Calculated properties

## reactant complex (RC) for the ligand-exchange reaction VCl4 + AlH(CH3)2 → VHCl3 + Al(CH3)2Cl in the gas phase, total electron spin 1/2
ωB97X-D3(BJ) results
aluminum–chlorine distance for the bond that the reaction forms: 2.62 Å
Mayer bond order (MBO) of the Al–Cl bond created during the reaction: 0.24

## ligand-exchange intermediate for CoCl<sub>2</sub>(g) + AlH(CH<sub>3</sub>)<sub>2</sub>(g) → CoHCl(g) + Al(CH<sub>3</sub>)<sub>2</sub>Cl(g), quartet, with both the old and the new bonds
ωB97X-D3(BJ) results
aluminum–chlorine distance for the bond that the reaction forms: 2.31 Å
Mayer bond order (MBO) of the Al–Cl bond created during the reaction: 0.56

## prereaction complex for the ligand exchange GeCl<sub>3</sub>CH<sub>3</sub>(g) + Al(CH<sub>3</sub>)<sub>3</sub>(g) → GeCl<sub>2</sub>(CH<sub>3</sub>)<sub>2</sub>(g) + Al(CH<sub>3</sub>)<sub>2</sub>Cl(g), total electron spin 0
ωB97X-D3(BJ) results
aluminum–chlorine distance for the bond that the reaction forms: 2.63 Å
Mayer bond order (MBO) of the Al–Cl bond created during the reaction: 0.26